Computed values

Within r²SCAN+rVV10, the reaction O-MoCl4* + MeOH → O-MoCl3(OMe)* + HCl (co-reactant's ligand exchange; following O-H* + MoCl5 → O-MoCl4* + HCl; the grafted Mo is bonded to one O of the surface) on α-cristobalite SiO2(101) with 4.9 single silanols per nm² (1.63 nm² cell) is found to have a length of the new Mo-O bond in the product of 1.80 Å and a length of the new H-O bond in the product of 0.96 Å.
Within r²SCAN+rVV10, the reaction O-H* + MoO2Cl2 → O-MoO2Cl* + HCl (first ligand exchange) on hydroxylated monoclinic HfO2(-111) surface with terminal and bridging OH densities of 2.3 and 2.3 nm⁻², respectively (in-plane supercell area 1.31 nm²) is found to have a length of the new Mo-O bond in the product of 1.78 Å.
The reaction MoOF4 → MoOF3* + F* on amorphous Ta2O5 with 4.7×10¹⁴ OH/cm² (in-plane cell area 1.27 nm²) was studied in r²SCAN+rVV10 (remark: one patch of a glass that a learned potential made; the slab has a lower form), where its length of the new Mo-O bond in the product equals 1.88 Å and its length of the new F-Ta bond in the product equals 1.92 Å.